Calculated properties

crystal & space group & system & functional & remark & result \\
\hline
molybdenum & - & - & MS2 & - & DOS(E$_{F}$) 0.568 states/eV per atom; ⟨v$_{F}$⟩ 8.182 10⁵ m/s \\
Ba$_{2}$CuTe$_{3}$ & P$\bar{6}$ & at 4 GPa & PBE+D3(BJ) & doubtful & DOS(E$_{F}$) 1.398 states/eV per atom \\
TiAg & P4/nmm & - & vdW-DF2 & - & DOS(E$_{F}$) 0.585 states/eV per atom; ⟨v$_{F}$⟩ 4.023 10⁵ m/s \\
CdGeS2 & I4/mcm & +0.75% uniaxial strain along [001] & PBE+D3(BJ) & - & DOS(E$_{F}$) 0.362 states/eV per atom; elastic strain energy 0.451 meV/atom; tension-positive uniaxial stress 0.774 GPa \\
NbWAl & P$\bar{6}$m2 & - & WC & - & DOS(E$_{F}$) 0.664 states/eV per atom; ⟨v$_{F}$⟩ 4.586 10⁵ m/s \\
CoB & Cmcm & +2.4% uniaxial strain along [100], other dimensions held & LDA & - & DOS(E$_{F}$) 0.337 states/eV per atom; ⟨v$_{F}$⟩ 3.293 10⁵ m/s; elastic strain energy 5.622 meV/atom; tension-positive uniaxial stress 10.28 GPa \\
TiNbMo$_{2}$ & Fm$\bar{3}$m & - & PBEsol & - & DOS(E$_{F}$) 1.124 states/eV per atom; ⟨v$_{F}$⟩ 5.001 10⁵ m/s; G$_{VRH}$ 47.44 GPa; modulus of elasticity (Hill average) 132.2 GPa; elastic stiffness constant C$_{11}$ 309.7 GPa; elastic stiffness constant C$_{12}$ 155.9 GPa \\
LaZrC$_{4}$ & C2/m & - & PBE & - & DOS(E$_{F}$) 0.270 states/eV per atom \\
PtNi$_{4}$Zn$_{5}$ & C2/m & +3% uniaxial strain along [100], other dimensions held & PBEsol & doubtful & DOS(E$_{F}$) 0.281 states/eV per atom \\
FeNbSe$_{4}$ & Cm & -1% biaxial strain in the (100) plane & r2SCAN & - & DOS(E$_{F}$) 0.242 states/eV per atom \\
hafnium trichloride & P$\bar{3}$1m & - & rVV10 & - & DOS(E$_{F}$) 0.739 states/eV per atom \\
MoReTe$_{4}$ & P$\bar{6}$m2 & at 3 GPa & rVV10 & doubtful: the k-mesh, or the interpolation on it, may be too coarse & DOS(E$_{F}$) 0.642 states/eV per atom; spin polarization P close to the Fermi level 29.93 % \\
PbGa$_{9}$ & C2 & on the lattice of PbSi9 & PBEsol & - & DOS(E$_{F}$) 0.370 states/eV per atom \\
ordered Mo$_{0.25}$W$_{0.75}$ & Fm$\bar{3}$m & - & RPBE & doubtful: the k-mesh, or the interpolation on it, may be too coarse & DOS(E$_{F}$) 0.535 states/eV per atom; ⟨v$_{F}$⟩ 4.828 10⁵ m/s \\
Pb$_{2}$BiVO$_{6}$ & P4/mmm & - & LDA & not the ground state & DOS(E$_{F}$) 0.318 states/eV per atom; spin polarization P close to the Fermi level 64.92 %; maximum site-projected spin moment 0.851 μ_B \\
Ti$_{4}$In$_{2}$BO & P$\bar{3}$m1 & - & AM05 & - & DOS(E$_{F}$) 0.556 states/eV per atom \\
ordered TiSi$_{0.5}$Ge$_{0.5}$ & Pmmm & at 20 GPa & r2SCAN & - & DOS(E$_{F}$) 0.453 states/eV per atom \\
TaW & Cmmm & - & WC & - & DOS(E$_{F}$) 0.726 states/eV per atom; ⟨v$_{F}$⟩ 6.569 10⁵ m/s \\
VWC$_{2}$ & P$\bar{6}$m2 & +4.5% shear strain between [1-100] and [0001] & PBE & - & DOS(E$_{F}$) 0.534 states/eV per atom; ⟨v$_{F}$⟩ 4.689 10⁵ m/s \\
TiNbN2 & P3m1 & - & LDA & - & DOS(E$_{F}$) 0.679 states/eV per atom; ⟨v$_{F}$⟩ 3.071 10⁵ m/s \\
Si$_{2}$CGe & P$\bar{4}$m2 & - & PBE & - & DOS(E$_{F}$) 0.134 states/eV per atom \\
TaZrSi$_{2}$ & R$\bar{3}$m & - & PBEsol & - & DOS(E$_{F}$) 0.623 states/eV per atom; ⟨v$_{F}$⟩ 5.118 10⁵ m/s \\
copper & - & - & LDA (VWN) & - & DOS(E$_{F}$) 0.295 states/eV per atom; ⟨v$_{F}$⟩ 11.03 10⁵ m/s \\
Ga$_{2}$SbBi & P4mm & at 6 GPa & PBE+D3+SOC & - & DOS(E$_{F}$) 0.375 states/eV per atom \\